Simulation summary

Q: What does PET-OMat-S (machine-learned potential) give for monoclinic V2Ti3N4 (space group #12)?
A: The polycrystalline shear modulus in the Voigt-Reuss-Hill approximation is 122.3 GPa, the isotropic Young's modulus in the Voigt–Reuss–Hill (VRH) scheme is 308.4 GPa, the Poisson's ratio from the Hill-averaged bulk and shear moduli is 0.261, the aggregate compressional wave velocity VP is 8.330 km s⁻¹, the transverse wave speed cT in a polycrystalline solid is 4.741 km s⁻¹ and the ΘD (elastic) is 722.9 K.